Nitrogen on the boron site in cubic BN (charge +1, spin 1/2, about C3v symmetry, nucleus: B with 4 N at 1.54 to 1.63 Å, 3.12 Å from the atom with the most spin, mean of 6 alike) was studied in HSE06, where its ¹¹B quadrupolar coupling constant C_Q equals 0.98 MHz, its EFG asymmetry (V_xx − V_yy)/V_zz equals 0.14, its net spin within the atom's Voronoi cell equals 0.002 electrons and its net p-electron spin within the atom's projector augmented-wave sphere equals 0.001 electrons.